DFT results

WC-type molybdenum mononitride in P6̄m2, shear strain of +1.5% between the [11̄00] and [112̄0] directions
functional: DFT (PBEsol)
remark: without LO-TO splitting
highest optical phonon frequency at Γ: 515 1/cm

CsRbCd2P2 in P-3m1
functional: DFT (PBEsol)
remark: without LO-TO splitting
highest optical phonon frequency at Γ: 272 1/cm